Computed values

According to r²SCAN, Zn3WO5 (P1) has an enthalpy of formation of -1.73 eV atom⁻¹.

At the the learned potential PET-MAD, at its own relaxed structure and not DFT's level, Cu1 Ga1 (P2/m) shows a mean atomic volume of the MLFF-optimized structure of 13.47 Å³/atom, a MLFF-predicted E_form after MLFF relaxation of -0.020 eV atom⁻¹ and an energy relative to competing phases from a machine-learning potential at its own optimized geometries of 98 meV per atom.

According to r²SCAN, Si5 Ti2 (P-4m2) has an enthalpy of formation of -0.42 eV atom⁻¹.

According to r²SCAN+rVV10, CaGaAlSe4 (P4/nbm) has a mass density of 4.34 g cm⁻³, a ΔE vs. competing phases of 13 meV per atom and a cohesive energy (E_coh) of 4.10 eV atom⁻¹.

At the r²SCAN+rVV10 level, SnIrS4 (P-1) shows a mean atomic volume of 20.9 Å³/atom.

At the r²SCAN level, B1 Y5 (P2_1/c) shows an enthalpy of formation of -0.14 eV atom⁻¹.

According to HSE06, Al1 N9 (R-3) has a calculated energy band gap of 4.61 eV.

According to r²SCAN, Al2 Rh1 Se5 (C2/m) has an enthalpy of formation of -0.79 eV atom⁻¹.

At the HSEsol level, Cl6 Fr2 In1 Li1 (Fm-3m) shows a calculated energy band gap of 4.32 eV.

At the r²SCAN level, Pd2 Pt1 Zr1(001) surface (Cmcm) shows a surface formation energy of 1.65 J/m².

According to r²SCAN+rVV10, Al1 Nb2 Sc1 Te6 (P1) (remark: the magnetic order is undecided) has a max. atomic moment of 0.07 μ_B, a saturation magnetization of 0.00 T, a modulus of the electron spin polarization P(EF) of 6 % and a ferromagnetic stabilization energy relative to the lowest competing magnetic order of 0.0 meV per magnetic atom.

At the r²SCAN level, TiAl3-type Pd3Tl (I4/mmm) shows a shear elastic modulus of 42 GPa and a modulus of elasticity of 114 GPa.